Computed values

formula & space group & case & theory & remark & ΔE$_f$ [eV] \\
\hline
IrCoNi$_2$Al$_4$ & I4mm, #107 & neutral missing Ni atom ($\mathrm{v_{Ni}}$) (14-fold site), 32-atom cell, from the pure elements & LDA & doubtful: it includes the strain energy of another functional's geometry & 1.44 \\
Mg$_5$Zn$_4$Al$_4$ & P-1, #2 & neutral missing Mg atom ($\mathrm{v_{Mg}}$) (4-fold site), 26-atom cell, from the pure elements & SOGGA & doubtful: it includes the strain energy of another functional's geometry & 1.11 \\